First-principles data

When BaIn2SnO6 [R-3, #148] is calculated with SevenNet-0 (machine-learned potential) (remark: without LO-TO splitting), the highest optical phonon frequency at Γ is 529 cm⁻¹.
When K2MgI4 [Cmmm] is calculated with PET-OMAD-S+D3(BJ) (machine-learned potential) (remark: without LO-TO splitting), the highest optical phonon frequency at Γ is 220 cm⁻¹.
When RbCaClBr2 [Cmcm, #63] is calculated with GGA-PBEsol (remark: without LO-TO splitting), the highest optical phonon frequency at Γ is 234 cm⁻¹.
When CoSnAl2 [Cmcm, #63] is calculated with MACE-MPA-0 (machine-learned potential) (remark: without LO-TO splitting), the highest optical phonon frequency at Γ is 291 cm⁻¹.
We ran GGA-PBEsol on V2ZrTaW4Si4 [Amm2, #38] (remark: without LO-TO splitting) and found that its highest optical phonon frequency at Γ is 477 cm⁻¹.
We ran MACE-MPA-0 (machine-learned potential) on Zr2CuAu3 [P4mm, #99] (remark: without LO-TO splitting) and found that its highest optical phonon frequency at Γ is 194 cm⁻¹.
We ran rVV10 on LiZrRhPb [F-43m, #216] (remark: without LO-TO splitting) and found that its highest optical phonon frequency at Γ is 343 cm⁻¹.
When TaW2BC [Pmc21, #26] is calculated with GGA-PBEsol (remark: without LO-TO splitting), the highest optical phonon frequency at Γ is 597 cm⁻¹.
We ran r²SCAN on Pd2Ga [I4/mcm, #140] (remark: without LO-TO splitting) and found that its highest optical phonon frequency at Γ is 276 cm⁻¹.
We ran HSE on RhCo2Ir2Al5 [P4/mmm, #123] (remark: doubtful; without LO-TO splitting) and found that its highest optical phonon frequency at Γ is 438 cm⁻¹.
When Ta2Co9Ni [P4/mmm, #123] is calculated with SevenNet-0 (machine-learned potential) (remark: without LO-TO splitting), the highest optical phonon frequency at Γ is 247 cm⁻¹.
We ran EAM (force field) on Ti3Fe2Ag [P4/mmm, #123] (remark: without LO-TO splitting) and found that its highest optical phonon frequency at Γ is 279 cm⁻¹.
We ran GGA-PBEsol on CaLaPt2Si4 [Amm2, #38] (remark: without LO-TO splitting) and found that its highest optical phonon frequency at Γ is 382 cm⁻¹.
We ran LDA on CoCu3 [P4/nmm, #129] (remark: without LO-TO splitting) and found that its highest optical phonon frequency at Γ is 287 cm⁻¹.
When Cr3WTi2C6 [C2/m, #12] is calculated with SevenNet-0 (machine-learned potential) (remark: without LO-TO splitting), the highest optical phonon frequency at Γ is 706 cm⁻¹.
When Ti2CoCu [P4/mmm] is calculated with EAM (force field) (remark: without LO-TO splitting), the highest optical phonon frequency at Γ is 268 cm⁻¹.
When BaBi2Nb2O9 [I4/mmm] is calculated with MACE-MPA-0+D3(BJ) (machine-learned potential) (remark: without LO-TO splitting), the highest optical phonon frequency at Γ is 772 cm⁻¹.
We ran r²SCAN on NaAlSi [P4/nmm] (remark: without LO-TO splitting) and found that its highest optical phonon frequency at Γ is 413 cm⁻¹.
When Mg3SiS2F6 [P-3m1] is calculated with SevenNet-l3i5+D3(BJ) (machine-learned potential) (remark: without LO-TO splitting), the highest optical phonon frequency at Γ is 642 cm⁻¹.
When CsNaPdSi2 [P-6m2, #187] is calculated with LDA (remark: without LO-TO splitting), the highest optical phonon frequency at Γ is 672 cm⁻¹.
When SrPd2Pb2 [P4/nmm, #129] is calculated with HSE (remark: without LO-TO splitting), the highest optical phonon frequency at Γ is 150 cm⁻¹.
We ran PET-OMat-S (machine-learned potential) on Mn5Co [Cmmm] (remark: without LO-TO splitting) and found that its highest optical phonon frequency at Γ is 265 cm⁻¹.
We ran PET-OMat-S (machine-learned potential) on LaSc3As4 [Cmmm, #65] (remark: without LO-TO splitting) and found that its highest optical phonon frequency at Γ is 260 cm⁻¹.
When MgNiAgIn [P-42m, #111] is calculated with MACE-MPA-0 (machine-learned potential) (remark: without LO-TO splitting), the highest optical phonon frequency at Γ is 253 cm⁻¹.
When Sn7Ga2O6 [C2/m, #12] is calculated with PET-OMat-S (machine-learned potential) (remark: without LO-TO splitting), the highest optical phonon frequency at Γ is 421 cm⁻¹.
When C10H10F6ClN2P [C2/m, #12] is calculated with PET-MAD-S 1.6+D3(BJ) (machine-learned potential) (remark: without LO-TO splitting), the highest optical phonon frequency at Γ is 3229 cm⁻¹.
When MgLa2ZrO6 [R-3] is calculated with GAM (remark: without LO-TO splitting), the highest optical phonon frequency at Γ is 657 cm⁻¹.
We ran CHGNet 0.3.0 (machine-learned potential) on FeInO4 [I41md, #109] (remark: without LO-TO splitting) and found that its highest optical phonon frequency at Γ is 578 cm⁻¹.
When Y3GaSe2 [Immm, #71] is calculated with PET-MAD-S 1.6 (machine-learned potential) (remark: without LO-TO splitting), the highest optical phonon frequency at Γ is 200 cm⁻¹.
We ran MACE-MPA-0 (machine-learned potential) on Sc3CoCd [P63/mmc] (remark: without LO-TO splitting) and found that its highest optical phonon frequency at Γ is 258 cm⁻¹.
When Si3As4 [P-43m, #215] (-4.5% uniaxial strain along [111]) is calculated with GGA-PBEsol (remark: without LO-TO splitting), the highest optical phonon frequency at Γ is 429 cm⁻¹.
When Li3AgSc4Se8 [P-3m1] is calculated with PET-OMAD-S (machine-learned potential) (remark: without LO-TO splitting), the highest optical phonon frequency at Γ is 352 cm⁻¹.